With ωB97X-D3(BJ), we obtain for the reactant complex of the gas-phase oxidative addition Co(CO)3 + HI → CoHI(CO)3 (doublet) a I-H distance (bond that the reaction breaks) of 1.62 Å, a I-H Mayer bond order (bond that the reaction breaks) of 0.95, a Co-I distance (bond that the reaction forms) of 2.53 Å, a Co-I Mayer bond order (bond that the reaction forms) of 0.55, a Co-H distance (bond that the reaction forms) of 3.35 Å and a Co-H Mayer bond order (bond that the reaction forms) of 0.00.
With HSE06-D3//r2SCAN+rVV10, we obtain for AlMe2Cl adsorbed on α-cristobalite SiO2(101) with 4.9 OCH3 per nm² (coverage 0.61 per nm², reacted: split into AlCH3Cl (on O) and C2H6 (with CH3 from the surface, unbound), 1 Al-C bond opened) (remark: not checked against measurements; counts from the monomer, though the vapour can be largely dimers; other products may be lower) a reactive adsorption energy from the gas (negative if exothermic) of -3.24 eV.
With optB88-vdW//rev-vdW-DF2, we obtain for SiHCl(ads) → SiCl(ads) + H(ads) on the Mo(110) surface (remark: not checked against measurements) a reaction energy (each species adsorbed separately) of -0.47 eV.
Calculations on the reaction Cu(P(CH3)3)(acac)* + O* → Cu(CH3C(O)CHC(CH2)O)(P(CH3)3)* + OH* on Cu(111) (acac: acetylacetonate) with optB88-vdW//rev-vdW-DF2 (remark: the same calculation in rev-vdW-DF2 missed its lab check) yield an activation barrier from the separately adsorbed reactants of 0.49 eV.